DFT results

ε-TaN(10-10) surface (P-62m, #189), 7.5 Å thin film; PBE; density of states within about 0.2 eV of the Fermi energy 0.381 states/eV per atom
beta-Ga2Se3 (Cc), (010) surface, 17.5 Å film; LAK (remark: doubtful: it includes the strain energy of another functional's geometry); E_surf 0.40 J m-2
LiNO2 (Imm2); MACE-MPA-0 (machine-learned potential); cell volume per atom 10.7 Å³/atom
CV2 (P-3m1), (10-10) surface, 12.4 Å film; PBE (remark: doubtful: it includes the strain energy of another functional's geometry); E_surf 3.23 J m-2